Calculated properties

[GGA-PBEsol] Al3Nb2Ru, thin film exposing the (10-10) face, approximately 13 Å thick, indexed in the ordered unit cell, with Si on the outermost Al sites: vacuum work function = 4.08 eV